DFT results

Compound & Symmetry & Functional & Mean atomic volume [Å3/atom] \\
\hline
Sr3B2V3O12 & P-62m, No. 189 & PBE+U & 12.3 \\